[r²SCAN] Ca1 Fe4 Ge4 La1 (space group P4/mmm): calculated band gap = 0.00 eV